Computed values

Q: What does HSE06 give for a SmBr₃(021) slab (Cmcm, no. 63) (Br-terminated, with Sm beneath, from the bulk band edges) (remark: 4f levels left out)?
A: The E_vac − E_VBM is 7.7 eV.

Task: estimate the r2SCAN+U result for a FeSnF₄(100) slab (P-1, no. 2) (SnF-terminated, with F beneath, from the bulk band edges).
Answer: E_vac − E_VBM 4.9 eV

Q: What does HSE06 give for a BiSbSe₃(001) slab (Pnma, no. 62) (Se-terminated, with Sb beneath, from the bulk band edges)?
A: The E_vac − E_VBM is 5.7 eV.

Task: estimate the r2SCAN result for a cubic double perovskite Rb₂KBiF₆(110) slab (terminated by 2 F, with Rb₂KBiF₂ beneath, from the bulk band edges).
Answer: E_vac − E_VBM 5.9 eV